Calculated properties

Mn2AlB2 MAB phase, +3% biaxial strain parallel to (001), zero out-of-plane strain; r²SCAN; total magnetic moment per atom 0.87 μB/atom
TiIn6 (space group Fm-3m), on the lattice of ZrIn6; DFT-LDA (remark: doubtful); total magnetic moment per atom 0.00 μB/atom
Ba2TiMnO6 (space group Fm-3m); WC (remark: not the ground state); total magnetic moment per atom 0.30 μB/atom
WVS3Te (space group No. 156); rVV10; total magnetic moment per atom 0.13 μB/atom